First-principles data

We ran B3LYP-D4/C-PCM with no outer waters on aqueous [Ta(C5H7O2)(OH)4] (octahedral, singlet, ligand bound by 2 carbonyl O; ligand, in any protonation state: acetylacetonate) and found that its shortest bond length from Ta to the ligand's carbonyl O is 2.098 Å, its longest bond length from Ta to the ligand's carbonyl O is 2.143 Å, its shortest tantalum–hydroxide bond length is 1.926 Å and its greatest tantalum–oxygen distance to coordinated OH⁻ is 1.958 Å.
We ran rev-vdW-DF2 on the (100) surface of Rh2Si in Pnma (outer planes as cut: Rh/Rh/Rh/Rh at depths of 0.0/0.7/1.0/1.7 Å, axes: 5.5 × 3.9 × 7.4 Å) (remark: not checked against measurements) and found that its vacuum work function is 4.65 eV.
When the reaction of aqueous HF with Si(GeH3)2(OH)-H (a cluster model of SiGe) that breaks the Si-H bond (3 extra explicit H2O, [etchant] = 1 M, associative pathway) is calculated with r2SCAN-D4/SMD//B3LYP-D4 (remark: this method missed its lab check; the change with temperature is unreliable), the log10 of the Eyring rate constant per bond (s⁻¹) at 80 °C and 1 M etchant is 3.8.
When Mo5Ge3 in I4/mcm (r2SCAN structure) is calculated with HSE06 + Boltzmann transport with a constant mean free path (remark: the same calculation in r2SCAN missed its lab check), the ordinary low-field Hall coefficient RH for B ∥ a at 295 K (negative for electrons) is -5.22 ×10⁻¹⁰ m³/C, the low-field ordinary RH (295 K, H ∥ c) is 1.99 ×10⁻¹⁰ m³/C and the ordinary Hall coefficient R0 in the weak-field limit at 295 K, averaged over directions (negative for electron-like carriers) is -2.82 ×10⁻¹⁰ m³/C.
We ran DFT (r2SCAN) on ordered As-for-Si substitution (1 per 16 Si sites) in Si in Fd-3m, no. 227 (F-43m Si15As cell, zero net charge, (111)[11-2] shear deformation with all other strains free to relax) and found that its normal strain εn across the shear plane at γ = 38.5% is -0.9 %, its normal strain εn across the shear plane at γ = 42% is -1.5 %, its normal strain εn across the shear plane at γ = 45.5% is -2.1 % and its normal strain εn across the shear plane at γ = 49% is -3.0 %.
When Ni substituting for one Al atom at a depth of 2.7 Å in Al-terminated γ-TiAl(110) ((hkl) based on the 4-atom cell) is calculated with BEEF-vdW on rescaled rev-vdW-DF2 geometries (remark: the same calculation in rev-vdW-DF2 missed its lab check on pure metals), the substitution energy E_sub (Ni from FM bulk Ni, Al to bulk Al) is 0.28 eV and the E_seg (vs. equivalent site 5.5 Å deep, negative when this site is preferred) is -0.08 eV.
We ran r2SCAN+rVV10 on (Sc, Ta) co-doped rutile TiO2 with 1 Sc and 1 Ta on Ti sites in 8 formula units (most stable ordering identified (Cm), optimized at zero stress) (remark: not checked against measurements; functionals give different space groups) and found that its relative contribution of O orbitals to the VB edge is 0.98 and its titanium character of the conduction-band-edge states is 0.92.
We ran RPBE//r2SCAN+rVV10 on the reaction Ru(C6H6)(chd) → Ru(chd)* + C6H6* (Ru(C6H6)(chd) = (benzene)(1,3-cyclohexadiene)ruthenium) on clean (0001) facet of Ru (A = 1.01 nm² per cell) (remark: r2SCAN+rVV10 missed its lab check on barriers; a higher saddle may lie on the way; crowded by its periodic images; the adsorbed molecule has a nearly broken bond; the saddle covers only part of the step) and found that its ETS − EIS, with the adsorbed state as initial state (IS) is 0.92 eV.
When lithium in an interstitial position (Li_i) in cubic diamond (C) (q = +1, defect density 1×10²⁰ cm⁻³, without phonon-carrier scattering) is calculated with HSE06 (partly with r2SCAN force constants) + T-matrix and Boltzmann transport (remark: the same calculation in r2SCAN missed its lab check on dopants that give free carriers; from a small supercell, whose images affect the defect strongly), the avg. phonon-defect relaxation rate 1/τ_def (f = 4 THz) is 0.041 ns⁻¹, the avg. phonon-defect relaxation rate 1/τ_def (f = 6 THz) is 0.21 ns⁻¹, the avg. phonon-defect relaxation rate 1/τ_def (f = 8 THz) is 0.72 ns⁻¹, the avg. phonon-defect relaxation rate 1/τ_def (f = 12 THz) is 4.7 ns⁻¹, the avg. phonon-defect relaxation rate 1/τ_def (f = 16 THz) is 23 ns⁻¹ and the avg. phonon-defect relaxation rate 1/τ_def (f = 24 THz) is 75 ns⁻¹.
We ran ωB97M-V//ωB97X-D3(BJ) on the gas-phase dissociative ionization e⁻ + PH2(SiH3) → PH2⁺ + SiH3 + 2 e⁻ (remark: not checked against measurements) and found that its thermochemical threshold at 0 K is 12.74 eV.
We ran DFT-PBEsol on ZrO2:Lu (Pca2₁, 12.5% cation-site substitution, 3.12% of O sites vacant for charge balance) (no applied stress, one SQS realization with cell contents Zr28Lu4O62) (remark: not checked against measurements; uncertain, as one strain is very soft) and found that its B_VRH is 200 GPa and its modulus of rigidity (Hill average) is 81 GPa.
When an unsupported (100) film with a thickness of 1.83 nm, made of N1 Zr1 in Fm-3m, no. 225 (8 monolayers, 300 K, transport along [001]) is calculated with RPBE on rescaled r2SCAN geometries (remark: not checked against measurements), the ballistic conductance per unit width G/W is 22.2 G₀/nm, the area-normalized ballistic conductance is 0.932 ×10¹⁵ S/m², the conductance per unit cross section relative to bulk in the ballistic limit is 0.905 and the σ/σ_bulk (same constant τ) is 0.827.